Simulation summary

With HSE06 hybrid DFT, we obtain for the titanium-nitrogen pair (Ti_Zr–N_O) in m-zirconia (charge 0, spin 1/2, on the O site with 3 Zr at a mean 2.09 Å, about C1 symmetry, nucleus: Zr with 6 O at 2.05 to 2.25 Å and 1 N at 2.18 Å, 2.18 Å from the atom with the most spin) (remark: hardly checked against measurements for such a metal; this charge is never the stable one; the isotropic part is numerically unsure by about 3 MHz; the isotropic part lacks core polarization) an isotropic component of the ⁹¹Zr hyperfine tensor of 11.2 MHz.